At the LAK on r2SCAN geometries level, an O atom (bonded to 3 In and 1 Zn; to 2 In and 1 Zn without the defect; 2.75 Å from the defect) at an O vacancy holding one H (charge +1; as H on metal; the missing O was bonded to 3 In and 1 Zn; nearest metals Zn at 1.6 Å, In at 2.1 Å, In at 2.6 Å, Zn at 3.0 Å and In at 3.0 Å) in amorphous multicomponent oxide with In, Ga and Zn cations in a mole ratio of 5:1:3 (remark: such values missed their lab check; a learned potential made the glass) shows a ¹⁷O NMR quadrupolar coupling parameter C_Q of -2.09 MHz.
At the HSE06 on r2SCAN geometries level, an O atom (bonded to 1 In, 1 Ga and 1 Zn; 2.75 Å from the defect) at interstitial H (charge -1; as a hydroxyl; nearest metals Zn at 2.6 Å, In at 2.7 Å, Ga at 2.7 Å, Zn at 2.8 Å and Ga at 2.9 Å) in amorphous InGaZnO4 of low density (4.75 g/cm³) (remark: such values missed their lab check; a learned potential made the glass; metals trap two of the electrons, and in HSE06 such forms are almost never as stable as charge +1; includes a lasting rearrangement of the glass) shows a ¹⁷O NMR quadrupolar coupling parameter C_Q of 4.54 MHz.
According to LAK on r2SCAN geometries, an O atom (bonded to 4 In at 2.10 to 2.19 Å) in amorphous In-Ga-Zn oxide (In:Ga:Zn = 10:1:1) (defect-free, quenched sample 3) (remark: such values missed their lab check; a learned potential made the glass) has a ¹⁷O NMR quadrupolar coupling parameter C_Q of -1.80 MHz.
According to r²SCAN, an O atom (neighbours Ga at 1.93 Å (which has 4 O), Ga at 2.02 Å (4 O), Zn at 2.07 Å (5 O), In at 2.30 Å (5 O); 2.9 Å from the defect) at an O vacancy (charge +2; the missing O was bonded to 2 Ga and 1 Zn; nearest metals Zn at 2.2 Å, Ga at 2.3 Å, Ga at 2.6 Å, Zn at 3.3 Å and Zn at 3.5 Å) in amorphous In-Ga-Zn oxide (In:Ga:Zn = 1:2:1) (remark: such values missed their lab check; a learned potential made the glass) has a ¹⁷O NMR quadrupolar coupling parameter C_Q of 3.37 MHz and an asymmetry parameter of the nuclear quadrupole interaction of 0.45.
According to r2SCAN with semicore states, an O atom (bonded to 2 In and 2 Zn at 2.06 to 2.37 Å) in amorphous In-Ga-Zn oxide (In:Ga:Zn = 2:1:3) (defect-free, quenched sample 2) (remark: such values missed their lab check; a learned potential made the glass) has a ¹⁷O NMR quadrupolar coupling parameter C_Q of 2.67 MHz.
At the r²SCAN level, an O atom (bonded to 2 In, 1 Ga and 1 Zn at 1.87 to 2.54 Å) in amorphous multicomponent oxide with In, Ga and Zn cations in a mole ratio of 3:1:1 (defect-free, quenched sample 3) (remark: such values missed their lab check; a learned potential made the glass) shows a ¹⁷O NMR quadrupolar coupling parameter C_Q of -2.64 MHz and an asymmetry parameter of the nuclear quadrupole interaction of 0.70.
At the r²SCAN level, an O atom (bonded to 4 In; 3.79 Å from the defect) at an O vacancy holding one H (charge +1; as H on metal; the missing O was bonded to 3 In and 1 Ga; nearest metals In at 2.1 Å, In at 2.4 Å, In at 2.5 Å, Ga at 3.2 Å and Ga at 3.4 Å) in a-In-Ga-O (cation ratio In:Ga = 3:1) (remark: such values missed their lab check; a learned potential made the glass; includes a lasting rearrangement of the glass) shows a ¹⁷O NMR quadrupolar coupling parameter C_Q of -2.65 MHz and an asymmetry parameter of the nuclear quadrupole interaction of 0.78.
At the HSE06 on r2SCAN geometries level, an O atom (bonded to 2 In and 1 Ga; 3.19 Å from the defect) at an O vacancy holding one H (charge -1; as H on metal; the missing O was bonded to 1 In, 1 Ga and 1 Zn; nearest metals Zn at 1.5 Å, Ga at 1.6 Å, In at 2.4 Å, Ga at 3.1 Å and Zn at 3.3 Å) in amorphous multicomponent oxide with In, Ga and Zn cations in a mole ratio of 1:3:2 (remark: such values missed their lab check; a learned potential made the glass; the structure isn't a minimum in HSE06; metals trap two of the electrons, and in HSE06 such forms are almost never as stable as charge +1) shows a ¹⁷O NMR quadrupolar coupling parameter C_Q of 5.24 MHz.
At the r²SCAN level, an O atom (bonded to 2 In and 2 Zn; 3.26 Å from the defect) at interstitial H (charge +1; as a hydroxyl; nearest metals Zn at 2.3 Å, Ga at 2.4 Å, Zn at 2.9 Å, Zn at 3.0 Å and In at 3.0 Å) in amorphous multicomponent oxide with In, Ga and Zn cations in a mole ratio of 2:1:1 (remark: such values missed their lab check; a learned potential made the glass; the structure isn't a minimum in HSE06) shows a ¹⁷O NMR quadrupolar coupling parameter C_Q of -1.14 MHz and an asymmetry parameter of the nuclear quadrupole interaction of 0.55.
According to LAK on r2SCAN geometries, an O atom (bonded to 1 In and 3 Zn; 3.81 Å from the defect) at an O vacancy (charge 0; the missing O was bonded to 1 In, 1 Ga and 2 Zn; nearest metals Ga at 1.7 Å, Zn at 1.8 Å, Zn at 1.9 Å, In at 2.6 Å and Ga at 3.3 Å) in amorphous multicomponent oxide with In, Ga and Zn cations in a mole ratio of 3:1:2 (remark: such values missed their lab check; a learned potential made the glass) has a ¹⁷O NMR quadrupolar coupling parameter C_Q of 1.87 MHz.
According to r²SCAN, an O atom (bonded to 3 Ga; 2.58 Å from the defect) at interstitial H (charge -1; as H on metal; nearest metals Ga at 1.6 Å, Ga at 2.5 Å, Ga at 2.6 Å, Ga at 2.8 Å and Ga at 3.7 Å) in amorphous form of Ga2O3 (remark: such values missed their lab check; a learned potential made the glass; usually not the lowest form at this charge; includes a lasting rearrangement of the glass) has a ¹⁷O NMR quadrupolar coupling parameter C_Q of 4.41 MHz and an asymmetry parameter of the nuclear quadrupole interaction of 0.78.
At the LAK on r2SCAN geometries level, an O atom (bonded to 4 In; 3.21 Å from the defect) at an O vacancy holding one H (charge -1; as H on metal; the missing O was bonded to 3 In and 1 Zn; nearest metals Zn at 1.8 Å, In at 1.8 Å, In at 2.2 Å, Zn at 2.9 Å and In at 3.2 Å) in a-In-Zn-O (cation ratio In:Zn = 2:1) (remark: such values missed their lab check; a learned potential made the glass; it may ionize in a larger cell; metals trap two of the electrons, and in HSE06 such forms are almost never as stable as charge +1) shows a ¹⁷O NMR quadrupolar coupling parameter C_Q of -2.09 MHz.
At the HSE06 on r2SCAN geometries level, an O atom (bonded to 2 In and 1 Zn; 2.64 Å from the defect) at interstitial H (charge -1; as H on metal; nearest metals Zn at 1.8 Å, In at 1.9 Å, Zn at 3.0 Å, Zn at 3.1 Å and In at 3.2 Å) in amorphous In-Ga-Zn oxide (In:Ga:Zn = 4:2:3) (remark: such values missed their lab check; a learned potential made the glass; usually not the lowest form at this charge) shows a ¹⁷O NMR quadrupolar coupling parameter C_Q of 5.16 MHz.